DFT results

| formula | symmetry | functional | remark | result |
|---|---|---|---|---|
| Zn5Si2O8(O2) | C2221 | r²SCAN | - | heat of formation -1.95 eV atom⁻¹ |
| trigonal lanthanum oxide (0001) with a cubic calcium fluoride (111) overlayer, fit 3 | - | r²SCAN+rVV10 with HSE06 band edges | - | valence band step from La2O3 to CaF2 -3.44 eV; conduction band step from La2O3 to CaF2 0.780 eV |
| orthorhombic iron diselenide (001) with a rhombohedral alumina(0001) overlayer, fit 2 | - | r²SCAN+rVV10 | - | ideal work of separation (W_sep) 0.614 J m-2; closest atomic contact across the interface 2.49 Å; interface dipole potential step ΔV 0.0722 eV |
| cubic cadmium selenide (110) with a cubic sodium chloride (110) overlayer, fit 2 | - | r²SCAN+rVV10 with HSE06 band edges | - | valence band step from CdSe to NaCl -2.20 eV; conduction band step from CdSe to NaCl 3.10 eV |
| Ta5Ga3N | P63/mcm | r²SCAN | - | V/N 14.9 Å^3/atom |
| rhombohedral Y6WO12(11-20) with a tetragonal Rb2HgO2(001) overlayer | - | r²SCAN+rVV10 | - | ideal work of separation (W_sep) 0.894 J m-2; closest atomic contact across the interface 2.19 Å; interface dipole potential step ΔV -1.58 eV |
| Sc5Si3/silicon(100) metal-semiconductor junction | - | r²SCAN | - | γ_int 0.861 J m-2 |
| Pnma GdAlO3(110) on Cmce Bi2TeO6(110) | - | r²SCAN+rVV10 with HSE06 band edges | 4f levels left out | valence band step from Bi2TeO6 to GdAlO3 -0.164 eV; conduction band step from Bi2TeO6 to GdAlO3 3.71 eV |
| R-3m RbNdSe2(0001) on I4/mmm Bi2O2Se(103) | - | r²SCAN+rVV10 with HSE06 band edges | 4f levels left out | valence band step from Bi2O2Se to RbNdSe2 1.64 eV; conduction band step from Bi2O2Se to RbNdSe2 3.20 eV |
| I41/amd TiO2(101) on I-42d SiO2(100), fit 2 | - | r²SCAN+rVV10 | - | closest atomic contact across the interface 1.64 Å |
| Nb2CS MAX phase | - | r²SCAN | - | K_0 197 GPa |
| film of tetragonal iridium oxide (100) on cubic lanthanum oxide (110) | - | r²SCAN+rVV10 with HSE06 band edges | this method failed a lab check: a barrier's change between two metals on one substrate | φ_Bn 2.77 eV; φ_Bp 2.14 eV |
| monoclinic tricalcium tungstate (010) with a tetragonal iridium oxide (100) overlayer | - | r²SCAN+rVV10 | - | closest atomic contact across the interface 1.94 Å; interface dipole potential step ΔV 2.20 eV |
| Hf10NiSnSb4 | I422 | r²SCAN | - | net magnetic moment μ 0.00 μ_B/atom |
| Ta2Nb4SnC2P3 | P-6m2 | r²SCAN | - | rigidity modulus 111 GPa; Young's modulus (Y) 281 GPa |
| InGaAl2N4 | Pmn21 | r²SCAN+rVV10 | - | rigidity modulus 102 GPa; Young's modulus (Y) 259 GPa |